DFT results

Formula & Space group & Case & Method & Remark & Result \\
\hline
amorphous form of In₂O₃ & - & O atom (neighbours In at 2.04 Å (which has 5 O), In at 2.06 Å (6 O), In at 2.09 Å (5 O)), defect-free quenched configuration #2, spectral broadening 1 eV, measured ZnO peak used as the energy calibration standard & r2SCAN with half a core hole & not checked against measurements; a learned potential made the glass & maximum cross-section σ_max of the 1st of 2 O K-edge absorption peaks 1.00 Mb; cross section at the 2nd of 2 maxima in the O K-edge NEXAFS 1.09 Mb \\
gaseous RuCl2Br2⁻ & - & quartet, anion of: dibromodichlororuthenium & ωB97X-D3(BJ) & - & ZPE 0.104 eV; highest harmonic vibrational frequency 359 cm^-1 \\
beta-Ga₂O₃ & C2/m, No. 12 & substitutional tin on the gallium site, q = +1 defects on Ga(oct) sites at 1E20/cm³, excl. free-carrier scattering, directional avg. & HSE06 (partly with r2SCAN force constants) + T-matrix and Boltzmann transport & the same calculation in r2SCAN missed its lab check on dopants that give free carriers; the defect's scattering is probably a little low; probably a little high, from the phonon mesh & phonon thermal conductivity degradation (T = 300 K) 5.0 %; added lattice thermal resistivity Δ(1/κ_L) at room temperature 3.2 m K/kW \\
AlAs & - & hydrogen at an interstitial site & r2SCAN with HSE06 band edges & - & most positive thermodynamically stable charge state 1 e; q_min (lowest stable charge state) -1 e \\